Simulation summary

| crystal | symmetry | case | method | remark | result |
|---|---|---|---|---|---|
| OH-terminated amorphous Al2O3 (7.2 OH nm⁻²) | - | reaction O-H* + MoCl5 → O-MoCl4* + HCl at a full inhibitor layer of 1,3-diisopropylimidazol-2-ylidene (bound by IiPr → IiPr*; 0.9 per nm²), A = 1.11 nm², P = 10 Pa | transition-state theory on r2SCAN+rVV10 | not checked against measurements; one patch of a glass that a learned potential made; the slab has a lower form; with estimated vibrations | Arrhenius parameter Ea for the rate constant from the adsorbed state at 400 °C 0.60 eV; log10 of the first-order pre-exponential factor for reaction of the adsorbed species in s⁻¹ at 400 °C 13.2; log10(k/s⁻¹) from the adsorbed state at 400 °C 8.7; log10 of the backward rate constant (s⁻¹) at 400 °C 6.1; log10 of the reactive sticking coefficient at 400 °C 0.0 |
| a-InGaZnO (In:Ga:Zn = 2:3:1) | - | O atom (bonded to 2 In and 1 Ga; 3.68 Å from the defect) at an O vacancy (charge 0; the missing O was bonded to 2 In, 1 Ga and 1 Zn; nearest metals Ga at 1.6 Å, In at 1.7 Å, Zn at 2.1 Å, In at 2.5 Å and In at 3.5 Å) | r2SCAN | not checked against measurements; a learned potential made the glass; with the core hole its sign may differ | initial-state O 1s core-level binding energy shift relative to the O average in the defect-free film 0.06 eV; O 1s binding energy shift without final-state effects, relative to the same atom in the absence of the defect 0.00 eV |
| bare GaAs(001)-β2(2×4) | - | reaction Ga(C2H5)3(g) → Ga(C2H5)2* + C2H5* (dissociative adsorption) at the two atoms of one dimer (bare As and bare As), dimer in the top layer, surface cell of 2.55 nm² | r2SCAN+rVV10 | - | TS distance between the Ga and As atoms that become bonded 4.16 Å; TS distance between the C and As atoms that become bonded 2.33 Å; R(Ga-C) in the transition-state geometry, bond broken 2.44 Å; lower bound on the TS imaginary frequency 180 cm⁻¹ |
| BNbRu | Pmma, no. 51 | r2SCAN-optimized geometry with lattice parameters b < c < a | LAK + Boltzmann transport with a constant mean free path | not checked against measurements | transverse orbital magnetoresistance ratio averaged over three axes for field times mean free path of 100 T nm 1.7 %; transverse orbital magnetoresistance ratio averaged over three axes for field times mean free path of 1000 T nm 53 %; ordinary (orbital) longitudinal magnetoresistance averaged over three axes at a field–mean-free-path product of 100 T nm 0.72 %; ordinary (orbital) longitudinal magnetoresistance averaged over three axes at a field–mean-free-path product of 1000 T nm 12 % |